crystal  space group  theory  volume [Å³ per atom]
tetragonal CuSrO2  -  DFT-r2SCAN  13
Ca3Pt2Zn  Pnma  DFT-r2SCAN  24
La2SI2  #166  r²SCAN+rVV10  34
SnMgK2Te4  #121  DFT-HSE06  35
Cs4Ge3I10  I4/mmm  r²SCAN+rVV10  43
ordered Hf0.5Ti0.5C  #166  DFT-r2SCAN  11
GaIr2Sm2  #71  DFT-r2SCAN  21
Ag4BiIn3(SeO4)8  C2/m  r²SCANh  15